Simulation summary

When ordered Sc0.25In0.75N (Cm, #8) is calculated with SevenNet-l3i5 (machine-learned potential), the formation energy per atom is -0.36 eV/atom.